G-phase Al12Mn
functional: r2SCAN, with independent particles
extinction coefficient k of the film at 248 nm: 3.25
film refractive index at 248 nm: 0.67

Pb3GeO5 (space group P21)
functional: r2SCAN+rVV10 with the gap of HSE06, with independent particles
extinction coefficient k of the film at 248 nm: 0.99
film refractive index at 248 nm: 2.94

orthorhombic Sc4Sb3S (space group Cmmm)
functional: r2SCAN+rVV10, with independent particles
extinction coefficient k of the film at 248 nm: 1.99
film refractive index at 248 nm: 1.93

AgHgAsO4 (space group Cmcm)
functional: r2SCAN with the gap of HSE06, with independent particles
extinction coefficient k of the film at 248 nm: 0.45
film refractive index at 248 nm: 2.18

PuTa2Ru3 (space group P4/mmm)
functional: r2SCAN, with independent particles
extinction coefficient k of the film at 248 nm: 2.92
film refractive index at 248 nm: 2.30

monoclinic Ti4LiO8 (space group Cm)
functional: r2SCAN, with independent particles
extinction coefficient k of the film at 248 nm: 1.40
film refractive index at 248 nm: 2.59

orthorhombic Rh5Fe2Ge (space group Pbam)
functional: r2SCAN, with independent particles
extinction coefficient k of the film at 248 nm: 2.34
film refractive index at 248 nm: 1.44

orthorhombic Ni2Lu7Te2 (space group Imm2)
functional: r2SCAN+rVV10, with independent particles
extinction coefficient k of the film at 248 nm: 1.81
film refractive index at 248 nm: 2.18

monoclinic GaCoFe3 (space group Cm)
functional: r2SCAN, with independent particles
extinction coefficient k of the film at 248 nm: 2.02
film refractive index at 248 nm: 1.55

Hf3ZrC4 (space group Pm-3m)
functional: r2SCAN, with independent particles
extinction coefficient k of the film at 248 nm: 1.75
film refractive index at 248 nm: 2.55

hexagonal Y3GeN2 (space group P63/mmc)
functional: r2SCAN, with independent particles
extinction coefficient k of the film at 248 nm: 1.29
film refractive index at 248 nm: 2.13

cubic AlMoFe2 (space group Fm-3m)
functional: r2SCAN, with independent particles
extinction coefficient k of the film at 248 nm: 2.53
film refractive index at 248 nm: 1.57

NdCu3Fe4O12 (space group Im-3)
functional: r2SCAN+U with the gap of HSE06, with independent particles
extinction coefficient k of the film at 248 nm: 1.61
film refractive index at 248 nm: 2.75

tetragonal strontium copper tellurate (space group I4/m)
functional: r2SCAN+U with the gap of HSE06, with independent particles
extinction coefficient k of the film at 248 nm: 0.32
film refractive index at 248 nm: 2.12

rhombohedral PdHf4C3 (space group R-3m)
functional: r2SCAN, with independent particles
extinction coefficient k of the film at 248 nm: 1.79
film refractive index at 248 nm: 2.25

MAX-phase GaTi2N
functional: r2SCAN, with independent particles
extinction coefficient k of the film at 248 nm: 2.44
film refractive index at 248 nm: 2.72